Simulation summary

benzotriazole adsorbed on α-cristobalite SiO2(101) with 4.9 single silanols per nm² (molecular adsorption, coverage 0.61 nm⁻²) was studied in r²SCAN+rVV10, where its shortest hydrogen bond (O-H···N, from the surface's H to the acceptor) equals 1.69 Å, its largest change in N-N bond length on adsorption equals -0.024 Å and its largest change in N-H bond length on adsorption equals 0.020 Å.

Within r²SCAN+rVV10, N,N'-dimethyl-2,4-pentanediimine (enamine) adsorbed on hydroxylated α-Al2O3(0001), with 15.3 bridging OH per nm² (coverage 0.73 per nm², intact) is found to have a shortest hydrogen bond (O-H···N, from the surface's H to the acceptor) of 1.99 Å.